- single oxygen vacancy with an added NH unit near the amorphous HfO2/amorphous SiO2 heterointerface, 1.2 Å into the a-HfO2 from interface 1: DFT-r2SCAN (remark: one site in one model; a metastable level in HSE06; the passivant doesn't stay bonded at the defect; the defect moves or rebonds away from this site; includes a wider rearrangement of the stack; an unsure charge correction; the same calculation in HSE06 missed its lab check) Et − Ev (+4/+3), a-HfO2 1.08 eV
- an O vacancy with added H near the interface of amorphous HfO2 on amorphous Al2O3, 0.1 Å into the amorphous Al2O3 from interface 1: DFT-HSE06 (remark: one site in one model; a metastable level; this method missed its lab check) Et − Ev (0/-1), a-HfO2 4.42 eV